NbS2 [P-6m2] by PET-OMat-S (machine-learned potential) (remark: doubtful: it includes the strain energy of another functional's geometry) → formation energy -1.0 eV/atom; vs observed: NbS2 (phase not stated): formation enthalpy -356 kJ/mol (298.15 K)
Ba2In3GaO8 [R-3m] by DFT-LDA (remark: doubtful: it includes the strain energy of another functional's geometry) → alloy formation enthalpy from the Fd-3m parent compounds BaIn$_2$O$_4$ and BaGa$_2$O$_4$ -1.297 meV atom⁻¹
tetragonal SrCuO$_2$, Ge$_\text{Cu}$, 1/8 substitution by r2SCAN+SOC (remark: doubtful) → substitution energy E$_{sub}$ -1.2 eV
MnCo2Al [Fm-3m], (110) surface, 4.0 Å film by DFT-LDA → density of states within about 0.2 eV of the Fermi energy 1.423 states/eV per atom, spin polarisation near the Fermi level -3.26 %, maximum atom-resolved spin moment 3.035 μB
SrCaTe$_4$ [P4/nbm, #125] by AM05 (remark: doubtful: it includes the strain energy of another functional's geometry) → formation energy -1.1 eV/atom
Mo$_5$Si$_3$ [C2/c, #15], C$_\text{Si}$ (next to 8 Mo and 2 Si), 1/12 substitution by HSE → substitution energy E$_{sub}$ 3.2 eV
MnCoAlB2 [Amm2] by r²SCAN → θ$_D$ from elastic constants 763.2 K
orthorhombic perovskite CaTiO$_3$, (001) facet, t$_{film}$ = 5.3 Å by DFT-LDA → electron affinity (EA) 3.4 eV
hexagonal-diamond Ge [P63/mmc], B substituting for Ge, 1 in 48 by r2SCAN+rVV10 (remark: doubtful) → substitution energy E$_{sub}$ 0.7 eV
MgAuZn2 [I4/mmm] by vdW-DF2 → density of states within about 0.2 eV of the Fermi energy 0.223 states/eV per atom, mean magnitude of the group velocity on the Fermi surface 10.86 10⁵ m/s
NbMo$_5$Pt$_2$ [P-4m2, #115], Zn$_\text{Pt}$, 1/8 substitution by r²SCAN → substitution energy E$_{sub}$ 0.5 eV
MgIrP [Pnma, #62] by HSE → density of states within about 0.4 eV of the Fermi energy 0.226 states/eV per atom